{"compound": "NaN3", "space_group": "R-3m", "method": "DD-r2SCANH", "computed band gap [eV]": 7.9}